| Compound | Case | Method | Remark | Shortest bond from adsorbate N to surface W [Å] | Shortest bond from adsorbate Zr to surface O [Å] | Largest change in Zr-N bond length on adsorption [Å] | Largest change in C-N bond length on adsorption [Å] | Largest change in C-H bond length on adsorption [Å] |
|---|---|---|---|---|---|---|---|---|
| Zr(NEtMe)4 adsorbed on W(110), with half a layer of O in threefold hollows (2×1) | coverage 0.59 × 10¹⁴ cm⁻², molecular state | r²SCAN+rVV10 | at best metastable, as a reacted form is lower in r2SCAN+rVV10 | 2.29 | 2.30 | 0.256 | 0.043 | 0.017 |